First-principles data

r2SCAN+U+rVV10 run on MnInO5As in P-1, #2 finished: largest atomic moment = 4.19 μB, lead of parallel spins over the best other order = -8 meV per magnetic atom
r2SCAN+rVV10 run on Bi2MnMg4Te2 in P3m1, #156 finished: largest atomic moment = 4.33 μB, magnetisation = 0.00 T, lead of parallel spins over the best other order = -77 meV per magnetic atom
DFT (r2SCAN) run on AgCr in C2/m, #12 finished: largest atomic moment = 3.24 μB, magnetisation = 0.00 T, size of the spin polarisation at Fermi level = 0.00 %, lead of parallel spins over the best other order = -618 meV per magnetic atom
r2SCAN+rVV10 run on CoLa2Sb3 in P-1, #2 finished: largest atomic moment = 1.67 μB, magnetisation = 0.00 T, size of the spin polarisation at Fermi level = 0.00 %, lead of parallel spins over the best other order = -89 meV per magnetic atom
DFT (r2SCAN) run on RuCrSrBaO6 in P63mc, #186 finished: largest atomic moment = 2.06 μB, magnetisation = 0.00 T, lead of parallel spins over the best other order = -373 meV per magnetic atom
DFT (r2SCAN) run on SnCoY in P4/nmm, #129 finished: largest atomic moment = 1.61 μB, magnetisation = 0.00 T, size of the spin polarisation at Fermi level = 0.00 %, lead of parallel spins over the best other order = -33 meV per magnetic atom
r2SCAN+U+rVV10 run on Tl2Mn(SO4)2·6H2O in P21/c, #14 (remark: the magnetic order is undecided) finished: largest atomic moment = 4.27 μB, magnetisation = 0.17 T, lead of parallel spins over the best other order = 0.0 meV per magnetic atom
DFT (r2SCAN) run on CdIrFe3 in Cmcm, #63 (remark: the magnetic order is undecided) finished: largest atomic moment = 3.24 μB, magnetisation = 1.50 T, size of the spin polarisation at Fermi level = 19 %, lead of parallel spins over the best other order = 0.0 meV per magnetic atom